SrCl2·2H2O (space group C2/c) was studied in r2SCAN+rVV10 and r2SCAN, where its strongest infrared line wavenumber equals 3565 cm⁻¹, its integrated molar absorption coefficient of the strongest IR band equals 1660 km/mol, its total infrared intensity equals 6788 km/mol and its highest polar LO phonon frequency equals 3602 cm⁻¹.
Within r2SCAN, RbGa3 (space group I-4m2) is found to have an averaged Rb self-IFC of 31 N/m and an averaged Ga self-IFC of 95 N/m.
Within r2SCAN+SOC, positive charge carriers (holes) in P2S7 (space group P-1) is found to have a Seebeck coefficient (1e+18 cm⁻³ doping, 600 K) of 703 μV K⁻¹, a Seebeck coefficient (1e+19 cm⁻³ doping, 600 K) of 505 μV K⁻¹, a Seebeck coefficient (1e+20 cm⁻³ doping, 600 K) of 308 μV K⁻¹ and a Seebeck coefficient (1e+21 cm⁻³ doping, 600 K) of 122 μV K⁻¹.
Within r2SCAN, Nb2P5 (space group Pnma) is found to have a formation enthalpy of -0.64 eV per atom.